DFT results

At the PBEsol level, the neutral lanthanum vacancy (VLa) in La₄PdNi [P4/mcc] (simulation box of 24 atoms) shows a density of states within about 0.4 eV of the Fermi level of 1.175 states/eV per atom.

According to r2SCAN+SOC, Mg substituting for Ti (site 2 of 2) in Ti4TaV3C4 [R3m] (1 in 8) has a density of states within about 0.4 eV of the Fermi level of 0.688 states/eV per atom.

According to r2SCAN, bismuth substituting for tellurium (Bi_Te) in Cu₃VS₃Te [R3m] (1/4 substitution) has a substitution energy of 1.81 eV.

At the HSE06 level, the YNi₂CuGa₄(112̄0) surface [R3̄m] (4.1 Å slab) shows a density of states within about 0.2 eV of the Fermi level of 0.455 states/eV per atom.